Relaxed structures from a DFT study of interstitial O near the interface of SiO2 on the polar faces of 4H-SiC

They can include metastable forms and reference structures, such as a clean host or a free molecule. Learned potentials proposed many of the starting structures, and made any amorphous part.

A periodic cell (C182H16O127Si240, charge -2), relaxed in HSE06:
565
Lattice="10.6704 11.089 0 -11.524 11.089 0 -0.8096 0.6209 25.9901" pbc="T T T"
C 4.057 4.632 0.513
C 3.631 15.722 0.51
C 3.167 7.625 0.637
C 2.739 18.713 0.637
C 0.968 5.301 0.733
C -4.943 6.863 0.712
C 6.153 6.862 0.711
C -2.824 9.03 0.714
C 8.271 9.032 0.71
C -3.561 12.136 0.741
C 7.537 12.136 0.743
C -6.59 12.721 0.656
C 4.509 12.721 0.659
C 0.543 16.389 0.732
C 1.885 2.381 0.773
C -1.084 3.054 0.805
C -1.915 6.068 0.82
C 0.182 8.29 0.815
C -5.794 9.817 0.791
C 5.305 9.817 0.792
C -8.781 10.561 0.772
C 2.318 10.561 0.772
C -0.673 11.202 0.778
C 10.423 11.203 0.781
C 1.461 13.47 0.771
C -1.509 14.141 0.8
C -4.492 14.979 0.786
C 6.605 14.98 0.789
C -2.34 17.157 0.812
C -0.245 19.379 0.814
Si 2.75 5.852 1.182
Si -7.897 13.985 1.245
Si 3.201 13.986 1.245
Si 2.324 16.941 1.183
Si -6.223 8.086 1.343
Si 4.875 8.086 1.343
Si -4.064 10.327 1.283
Si 7.033 10.327 1.285
Si -5.789 16.217 1.303
Si 5.308 16.218 1.304
Si 0.607 3.58 1.4
Si -2.362 4.321 1.406
Si -0.227 6.585 1.448
Si -3.245 7.322 1.362
Si 1.894 8.819 1.356
Si -1.116 9.5 1.39
Si -7.063 11.043 1.373
Si 4.035 11.043 1.374
Si -10.066 11.751 1.396
Si 1.032 11.751 1.394
Si -4.928 13.264 1.361
Si 6.17 13.265 1.364
Si 0.181 14.668 1.398
Si -2.787 15.409 1.399
Si -0.653 17.674 1.446
Si -3.671 18.41 1.357
Si 1.467 19.908 1.357
Si -1.544 20.589 1.389
Si -1.892 12.454 1.509
Si 9.205 12.455 1.513
C 2.751 5.843 3.128
C 2.325 16.933 3.129
C -3.222 7.32 3.239
C -6.219 8.073 3.222
C 4.878 8.073 3.221
C 1.906 8.806 3.237
C -4.063 10.314 3.196
C 7.035 10.313 3.198
C -7.062 11.036 3.247
C 4.037 11.037 3.248
C -4.93 13.241 3.241
C 6.169 13.241 3.244
C -7.903 13.987 3.167
C 3.196 13.988 3.166
C -5.797 16.201 3.197
C 5.301 16.201 3.2
C -3.647 18.409 3.235
C 1.479 19.894 3.239
C 0.619 3.609 3.271
C -2.362 4.358 3.272
C -0.221 6.572 3.296
C -1.097 9.521 3.265
C -10.055 11.757 3.269
C 1.043 11.758 3.267
C -1.921 12.477 3.338
C 9.176 12.477 3.342
C 0.195 14.698 3.269
C -2.788 15.447 3.266
C -0.647 17.662 3.294
C -1.524 20.61 3.266
Si 2.342 4.126 3.828
Si 4.448 6.342 3.828
Si -4.506 8.574 3.844
Si 6.593 8.572 3.842
Si -6.214 14.476 3.849
Si 1.917 15.216 3.828
Si 4.022 17.432 3.832
Si 0.212 1.896 3.931
Si -0.652 4.845 3.901
Si -3.66 5.597 3.863
Si 1.498 7.073 3.858
Si -1.516 7.805 3.896
Si -7.49 9.307 3.874
Si 3.607 9.308 3.872
Si 0.619 10.027 3.888
Si -2.371 10.751 3.906
Si 8.727 10.75 3.909
Si -5.352 11.519 3.869
Si 5.746 11.519 3.87
Si -8.338 12.268 3.865
Si 2.76 12.269 3.863
Si -0.215 12.985 3.928
Si -3.225 13.723 3.896
Si 7.872 13.723 3.9
Si 4.884 14.478 3.851
Si -1.077 15.934 3.897
Si -4.087 16.685 3.858
Si 1.071 18.161 3.859
Si -1.942 18.893 3.896
Si 0.192 21.115 3.89
C 2.345 4.127 5.731
C -3.654 5.599 5.748
C 4.454 6.346 5.724
C 1.495 7.075 5.746
C -4.506 8.568 5.736
C 6.592 8.567 5.736
C -6.21 14.471 5.741
C 4.89 14.472 5.745
C 1.922 15.217 5.731
C -4.082 16.687 5.741
C 4.03 17.435 5.729
C 1.069 18.163 5.749
C 0.203 1.897 5.798
C -0.653 4.851 5.772
C -1.511 7.808 5.769
C -7.488 9.304 5.76
C 3.609 9.306 5.76
C 0.623 10.031 5.773
C -2.372 10.756 5.778
C 8.726 10.754 5.783
C -5.352 11.507 5.753
C 5.747 11.507 5.755
C -8.338 12.262 5.76
C 2.762 12.264 5.758
C -0.223 12.988 5.793
C -3.226 13.722 5.767
C 7.873 13.722 5.774
C -1.078 15.94 5.767
C -1.937 18.897 5.771
C 0.197 21.118 5.777
Si 0.643 3.63 6.385
Si -2.368 4.363 6.378
Si 2.765 5.845 6.385
Si -0.214 6.581 6.375
Si -3.231 7.332 6.37
Si -6.209 8.071 6.379
Si 4.887 8.068 6.374
Si -9.186 8.799 6.398
Si 1.909 8.8 6.393
Si -1.086 9.532 6.403
Si -4.08 10.28 6.404
Si 7.018 10.277 6.402
Si -7.057 11.026 6.396
Si 4.04 11.028 6.394
Si -10.038 11.757 6.41
Si 1.059 11.759 6.405
Si -1.943 12.486 6.39
Si 9.155 12.484 6.392
Si -4.936 13.228 6.382
Si 6.162 13.228 6.383
Si -7.909 13.983 6.389
Si 3.19 13.984 6.391
Si 0.219 14.72 6.381
Si -2.794 15.452 6.371
Si -5.794 16.202 6.36
Si 5.305 16.203 6.366
Si 2.34 16.935 6.388
Si -0.64 17.667 6.377
Si -3.657 18.416 6.368
Si -1.51 20.619 6.407
C -2.363 4.361 8.247
C -5.366 5.117 8.242
C -0.208 6.586 8.243
C -3.231 7.34 8.237
C 0.228 14.723 8.247
C -2.789 15.451 8.232
C -5.796 16.206 8.232
C -0.635 17.672 8.246
C -3.657 18.422 8.236
C 0.648 3.63 8.254
C 2.763 5.844 8.274
C -6.204 8.071 8.267
C 4.89 8.067 8.261
C -9.185 8.799 8.28
C 1.911 8.799 8.274
C -1.083 9.536 8.273
C -4.078 10.284 8.284
C 7.019 10.28 8.287
C -7.058 11.02 8.28
C 4.042 11.024 8.282
C -10.04 11.759 8.291
C 1.062 11.762 8.282
C -1.941 12.483 8.25
C 9.154 12.481 8.257
C -4.941 13.219 8.252
C 6.159 13.218 8.258
C -7.91 13.978 8.275
C 3.193 13.978 8.281
C 2.339 16.936 8.278
C -1.508 20.624 8.283
Si -1.053 3.108 8.85
Si -1.931 6.122 8.826
Si -1.478 14.204 8.841
Si -4.525 14.953 8.83
Si 6.569 14.951 8.837
Si -2.358 17.198 8.834
Si 1.057 5.349 8.911
Si -4.927 6.839 8.895
Si -7.9 7.572 8.924
Si 3.192 7.568 8.917
Si 0.199 8.307 8.908
Si -2.795 9.057 8.918
Si -5.779 9.793 8.938
Si 5.313 9.785 8.924
Si -8.756 10.525 8.927
Si 2.338 10.525 8.914
Si -11.755 11.266 8.913
Si -0.655 11.263 8.904
Si -3.645 12.011 8.925
Si 7.452 12.008 8.919
Si -6.642 12.74 8.938
Si 4.46 12.743 8.942
Si -9.61 13.491 8.926
Si 1.487 13.493 8.923
Si -7.485 15.698 8.917
Si 3.613 15.702 8.92
Si 0.633 16.438 8.914
Si -5.356 17.921 8.89
Si -0.222 19.389 8.909
Si -3.222 20.132 8.909
C -1.043 3.095 10.704
C -1.93 6.126 10.666
C -1.456 14.197 10.679
C 6.56 14.94 10.682
C -4.538 14.95 10.662
C -2.357 17.2 10.676
C 1.057 5.342 10.809
C -4.924 6.837 10.783
C -7.892 7.575 10.822
C 3.198 7.569 10.813
C 0.196 8.301 10.787
C -2.796 9.058 10.802
C -5.774 9.796 10.833
C 5.316 9.786 10.822
C -8.758 10.527 10.806
C 2.341 10.524 10.793
C -11.761 11.273 10.798
C -0.649 11.267 10.77
C -3.637 12.024 10.816
C 7.456 12.012 10.822
C -6.654 12.739 10.838
C -9.617 13.5 10.821
C 1.49 13.502 10.819
C -7.482 15.7 10.813
C 3.62 15.703 10.819
C 0.637 16.437 10.812
C -5.353 17.924 10.778
C -0.225 19.382 10.792
C -3.222 20.13 10.797
C 4.46 12.742 10.863
Si -2.36 4.361 11.088
Si -2.79 15.426 11.126
Si -5.319 5.102 11.389
Si 2.77 5.843 11.448
Si -0.25 6.568 11.391
Si -3.207 7.315 11.392
Si -9.19 8.806 11.425
Si 1.898 8.801 11.415
Si -1.085 9.559 11.441
Si 7.027 10.277 11.439
Si -10.042 11.763 11.411
Si 1.051 11.762 11.399
Si -1.904 12.521 11.426
Si -4.933 13.268 11.429
Si 6.184 13.256 11.449
Si -5.744 16.183 11.387
Si -0.682 17.643 11.406
Si -3.635 18.376 11.396
Si -1.503 20.627 11.398
Si -1.505 1.425 11.452
Si 0.607 3.623 11.453
Si -6.182 8.077 11.476
Si 4.906 8.059 11.462
Si -4.064 10.302 11.483
Si -7.055 11.011 11.52
Si 4.027 11 11.479
Si -7.92 13.987 11.494
Si 3.178 13.994 11.497
Si 0.18 14.716 11.452
Si 2.346 16.941 11.453
C -2.356 4.342 12.809
C -2.796 15.358 12.84
C 1.085 11.759 13.246
C -5.271 5.089 13.266
C 2.784 5.861 13.347
C -0.278 6.529 13.278
C -3.183 7.275 13.275
C -9.206 8.799 13.295
C 1.888 8.799 13.282
C -1.09 9.579 13.288
C 7.028 10.275 13.325
C -10.046 11.769 13.264
C -1.825 12.575 13.279
C -4.977 13.337 13.273
C -5.713 16.192 13.259
C -0.708 17.603 13.298
C -3.619 18.337 13.284
C -1.502 20.639 13.264
C -1.514 1.451 13.421
C 0.558 3.626 13.399
C -6.159 8.068 13.412
C 4.922 8.06 13.4
C -4.073 10.288 13.352
C -7.043 11.004 13.417
C 4.033 10.983 13.401
C 6.201 13.269 13.377
C -7.963 14.02 13.445
C 0.167 14.727 13.391
C 2.372 16.958 13.352
C 3.168 14.016 13.452
Si -0.898 4.802 13.831
Si -3.448 5.453 13.782
Si -1.481 7.84 13.828
Si -1.353 15.831 13.845
Si -3.872 16.465 13.798
Si -1.924 18.883 13.841
Si -2.735 2.886 13.865
Si -6.531 6.318 13.916
Si 4.556 6.302 13.912
Si 1.423 7.077 13.875
Si -10.468 10.046 13.877
Si 0.596 10.044 13.868
Si 8.738 10.769 13.922
Si -0.176 12.965 13.929
Si -6.194 14.519 13.912
Si 0.997 18.163 13.887
Si 0.226 1.871 13.982
Si 2.241 4.197 14.024
Si 6.673 8.511 13.95
Si -4.403 8.558 13.961
Si 3.556 9.217 14.021
Si -7.513 9.26 14.028
Si 5.752 11.517 13.958
Si -8.335 12.23 13.958
Si 2.742 12.239 13.954
Si -3.202 13.78 13.976
Si 4.928 14.511 13.95
Si 1.828 15.296 14.025
Si -2.496 11.012 14.114
Si -5.177 11.652 14.121
O -3.548 12.28 14.916
C -2.369 4.409 15.122
C -2.8 15.456 15.151
H 1.267 7.145 15.323
H 0.844 18.23 15.336
O -6.303 6.163 15.549
O 4.773 6.16 15.547
O -1.53 7.822 15.47
O -10.426 10.217 15.524
O 0.723 10.204 15.514
O -1.979 19.031 15.473
O 0.393 1.653 15.649
O 1.971 4.494 15.644
O -4.053 8.549 15.593
O 6.992 8.56 15.585
O -7.767 8.94 15.648
O 3.339 8.938 15.644
O -2.168 10.398 15.628
O 8.736 10.51 15.555
O 5.646 11.541 15.578
O 2.521 12.147 15.586
O -8.603 12.158 15.588
O -0.02 12.729 15.603
O -6.054 14.71 15.558
O 5.088 14.718 15.585
O 1.579 15.58 15.646
O -5.798 11.536 15.653
Si -2.533 8.923 16.122
Si -3.034 20.085 16.112
H -2.382 4.452 16.207
Si -10.008 11.643 16.206
Si 1.087 11.641 16.186
H -2.796 15.559 16.233
Si -6.364 15.983 16.494
Si 4.754 16.002 16.508
H -1.349 12.729 16.952
H -0.732 1.749 17.063
Si 2.381 5.139 17.077
O 2.429 6.754 17.087
Si 3.063 8.248 17.095
Si -8.02 8.256 17.1
Si 5.776 11.843 17.14
Si 1.973 16.233 17.077
O 2.019 17.845 17.092
Si -5.448 11.841 17.178
O 7 12.871 17.346
O -7.671 15.652 17.393
O 3.449 15.66 17.399
O -4.308 12.946 17.453
O -5.286 16.337 17.644
O -4.84 5.269 17.657
O -2.306 8.855 17.7
O 4.437 12.55 17.735
O -2.784 20.026 17.685
O -6.577 8.195 17.816
O 4.512 8.191 17.801
O -9.899 11.494 17.812
O 1.194 11.501 17.798
O -1.096 1.562 17.939
O -5.039 10.417 17.864
O 6.043 10.413 17.865
O -6.792 12.458 17.868
O -1.667 12.587 17.851
O 2.067 9.102 18.047
O -9.024 9.099 18.057
O 1.482 4.607 18.318
O 1.074 15.691 18.313
Si -3.028 13.238 18.372
Si 8.166 13.24 18.397
O -2.838 14.851 18.536
O -2.411 3.766 18.572
Si -5.528 9.09 18.64
Si 5.556 9.074 18.637
O -2.615 17.558 18.715
O -2.183 6.451 18.774
Si -9.625 10.323 18.922
Si 1.455 10.327 18.907
Si -3.153 19.072 18.926
Si -2.724 7.968 18.959
O -4.761 19.174 19.049
O -4.332 8.088 19.067
Si 4.089 13.304 19.127
Si -5.272 5.038 19.239
Si -7.054 13.301 19.216
Si -5.699 16.117 19.231
O -8.613 13.696 19.332
O 2.526 13.683 19.263
O -6.125 14.579 19.435
O 5.005 14.576 19.416
Si -2.465 5.058 19.544
Si -2.879 16.151 19.489
O 0.055 10.018 19.648
Si 1.431 14.801 19.627
Si 1.828 3.74 19.651
H -6.733 17.039 19.692
H 4.347 17.031 19.695
O -0.363 21.107 19.653
O -3.368 12.541 19.798
O 7.75 12.519 19.787
O -6.234 9.6 19.991
O 4.846 9.561 19.992
O 2.489 10.664 20.137
O -4.359 16.308 20.125
O 0.459 3.061 20.184
O -3.951 5.22 20.16
O -8.601 10.654 20.161
O 0.063 14.116 20.162
O -2.062 8.589 20.286
O 4.505 12.257 20.278
O -2.479 19.672 20.254
O -6.64 12.303 20.415
O -1.405 4.851 20.739
Si -7.06 10.775 20.696
Si 4.032 10.77 20.656
O -1.791 15.946 20.664
Si -1.014 9.69 20.81
Si -1.434 20.764 20.806
O 2.393 4.674 20.88
O 1.994 15.729 20.865
Si -0.559 3.604 21.326
O -1.849 10.978 21.319
O 9.243 10.954 21.323
Si -2.858 12.247 21.283
Si 8.242 12.228 21.286
Si -0.971 14.692 21.279
O -1.992 13.544 21.744
O -1.568 2.432 21.761
O 1.034 6.698 21.78
O 0.633 17.775 21.762
O -0.237 9.024 22.073
O -0.664 20.089 22.064
Si 1.629 5.246 22.19
O -6.581 10.642 22.246
O 4.49 10.688 22.213
O -4.176 12.009 22.221
O 6.911 12.003 22.204
Si 1.222 16.317 22.166
O 0.391 4.215 22.512
O -0.028 15.301 22.473
Si 0.185 7.648 22.773
Si -0.225 18.714 22.76
Si -5.48 11.515 23.069
Si 5.607 11.517 23.058
O -1.135 6.809 23.236
O -1.545 17.874 23.222
O 2.521 5.492 23.52
O 2.104 16.56 23.504
O -6.308 12.651 23.84
O 4.796 12.652 23.845
O 0.726 19.001 24.045
O -2.267 4.464 24.129
O 1.142 7.93 24.054
O -2.691 15.55 24.128
O -7.409 14.788 24.24
O 3.708 14.788 24.247
O -1.334 2.04 24.349
O -6.029 6 24.321
O -7.166 8.19 24.288
O 3.931 8.188 24.285
O -4.426 8.252 24.302
O 6.15 10.638 24.289
O -4.933 10.658 24.316
O -1.764 13.122 24.342
O -6.459 17.085 24.323
O -4.85 19.332 24.305
O -8.727 10.116 24.351
O 2.382 10.122 24.353
O -2.387 10.379 24.361
O -11.104 11.249 24.356
O 0 11.252 24.354
O -8.901 12.671 24.384
O 2.201 12.676 24.386
O -2.825 21.479 24.358
Si -1.511 5.882 24.496
Si -1.928 16.963 24.492
Si -7.852 16.261 24.618
Si 3.25 16.26 24.614
Si -5.784 7.519 24.837
Si 5.312 7.515 24.837
Si -8.661 8.563 24.78
Si 2.437 8.568 24.781
Si 7.306 9.677 24.848
Si -7.446 13.29 24.761
Si 3.657 13.292 24.766
Si -3.785 9.677 24.853
Si -9.603 11.324 24.923
Si 1.5 11.327 24.923
Si -1.465 11.63 24.909
Si 9.628 11.633 24.912
Si -2.3 3.126 25.075
Si -2.725 14.211 25.07
O -0.103 5.67 25.312
O -0.522 16.754 25.311
O -2.552 6.761 25.378
O -4.077 13.235 25.356
O 7.022 13.233 25.358
O -2.964 17.854 25.371
H 0.993 3.01 25.669
H -0.647 8.865 25.711
H -6.633 10.449 25.69
H 4.466 10.45 25.69
H 0.569 14.099 25.668
H -5.272 15.587 25.682
H 5.826 15.588 25.686
H -1.074 19.956 25.71
